Computed values

Formula  System  Method  Isotropic ¹³C hyperfine coupling a [MHz]  Axial ¹³C hyperfine coupling b (A∥ = a + 2b) [MHz]  Net spin on the atom (in its Voronoi cell) [electrons]  Net s spin on the atom (in its PAW sphere) [electrons]  Net p spin on the atom (in its PAW sphere) [electrons]
4H-SiC  carbon–silicon divacancy, 4H polytype, charge -1, spin 1/2, on the quasi-cubic site of C and the quasi-cubic site of Si, about Cs symmetry, nucleus: C with 3 Si at 1.82 to 1.84 Å, with the most spin  DFT-HSE06  117  54.7  0.631  0.027  0.312